Crystal	Symmetry	System	Method	Work function [eV]
TiMnCo4Zn2	P4/mmm	(112) surface	PBEsol	4.65